Simulation summary

Within r2SCAN+rVV10, one NH3 molecule in porous carbon-doped oxide (SiCOH) with a methyl-to-silicon ratio of 2:3 (Si27C18O45H54 supercell) (at one supercell's bottleneck, with a closest H–O contact of 2.36 Å and its centre 2.69 Å from the nearest atom of the empty host) (remark: the glass is a bond-switching model; the top is approximate, as no saddle converged) is found to have a length of the jump through the saddle point of 0.8 Å, a max. net displacement of a matrix atom in the diffusion jump of 0.1 Å, an energy barrier for that single jump from its higher-energy side at coarser settings of 0.00 eV and an Em of that single hop from its lower-energy site (coarser settings) of 0.00 eV.
One He atom in bond-switch-generated a-SiO2 of normal density (diffusion bottleneck of a single cell, in an Si8O8 ring, centered 2.12 Å from the closest atom of the guest-free glass, closest contact d(He–O) = 2.34 Å) was studied in r2SCAN+rVV10 (remark: the glass is a bond-switching model), where its length of the jump through the saddle point equals 6.0 Å, its max. net displacement of a matrix atom in the diffusion jump equals 0.0 Å, its energy barrier for that single jump from its higher-energy side at coarser settings equals 0.23 eV and its Em of that single hop from its lower-energy site (coarser settings) equals 0.24 eV.
One CO molecule in amorphous Si42C10O64 cell representing H-free SiOC with 9 at.% C (diffusion bottleneck of a single cell, in an Si7O7 ring, centered 2.31 Å from the closest atom of the guest-free glass, closest contact d(C–O) = 2.52 Å) was studied in r2SCAN+rVV10 (remark: the glass is a bond-switching model; for the intact gas, which may also react with the glass), where its length of the jump through the saddle point equals 8.6 Å, its max. net displacement of a matrix atom in the diffusion jump equals 0.1 Å, its energy barrier for that single jump from its higher-energy side at coarser settings equals 0.60 eV and its Em of that single hop from its lower-energy site (coarser settings) equals 0.99 eV.
One N2 molecule in hybrid organosilica glass (SiCOH) with CH2 substituted for one in four bridging oxygens (simulation cell Si32C16O48H32) (in the ring of 9 Si, 3 C and 6 O atoms forming one cell's bottleneck, centered 0.67 Å from the closest atom of the undeformed glass, with a closest contact of 2.25 Å between N and H) was studied in r2SCAN+rVV10 (remark: the glass is a bond-switching model), where its length of the jump through the saddle point equals 9.4 Å, its max. net displacement of a matrix atom in the diffusion jump equals 0.1 Å, its energy barrier for that single jump from its higher-energy side at coarser settings equals 1.35 eV and its Em of that single hop from its lower-energy site (coarser settings) equals 1.36 eV.
Within r2SCAN+rVV10, one triplet O2 molecule in B- and P-doped silica glass with B:P:Si = 3:2:14 (simulated as Si28B6P4O75) (at one cell's bottleneck, in a ring of 5 Si, 1 B, 1 P and 7 O atoms, centred 1.99 Å from the nearest atom of the undisturbed glass, closest contact O to O 2.50 Å) (remark: the glass is a bond-switching model; the search can miss sites where the gas takes an electron or reacts) is found to have a length of the jump through the saddle point of 4.5 Å, a max. net displacement of a matrix atom in the diffusion jump of 0.3 Å, an energy barrier for that single jump from its higher-energy side at coarser settings of 0.29 eV and an Em of that single hop from its lower-energy site (coarser settings) of 0.70 eV.
Within r2SCAN+rVV10, one Ne atom in a-SiOCN (11 at.% H, Si40O40N18C10H14 supercell) (bottleneck in one cell, ring of 8 Si + 1 C + 2 N + 5 O, center 2.13 Å from the closest atom of the pristine glass, closest contact d(Ne–H) = 2.23 Å) (remark: the glass is a bond-switching model) is found to have a length of the jump through the saddle point of 4.9 Å, a max. net displacement of a matrix atom in the diffusion jump of 0.0 Å, an energy barrier for that single jump from its higher-energy side at coarser settings of 0.15 eV and an Em of that single hop from its lower-energy site (coarser settings) of 0.15 eV.
Within r2SCAN+rVV10, one triplet O2 molecule in hydrogenated amorphous carbon with 36 atomic percent hydrogen (simulated as C96H54) (passing through the 23-membered carbon ring at one cell's bottleneck, centered 1.54 Å from the nearest atom of the glass before gas insertion, closest approach O to H 2.02 Å) (remark: the glass is a bond-switching model; the search can miss sites where the gas takes an electron or reacts; the top is approximate, as no saddle converged) is found to have a length of the jump through the saddle point of 7.9 Å, a max. net displacement of a matrix atom in the diffusion jump of 0.2 Å, an energy barrier for that single jump from its higher-energy side at coarser settings of 1.31 eV and an Em of that single hop from its lower-energy site (coarser settings) of 1.34 eV.